Crystal & Case & Theory & Remark & Energy of the In interstitial or interstitialcy above the most stable state of In there [eV] \\
\hline
In interface diffusion at the Ir(111) ∥ α-quartz SiO$_2$(0001) CSL interface (O-terminated) & 13:4 lattice match, 13.9° rotation, strains of -0.4% and -0.4% in SiO$_2$ & PBEsol & the same calculation in r2SCAN missed its lab check; an idealized interface; metastable, as the host can rebuild around the defect & 0.34 \\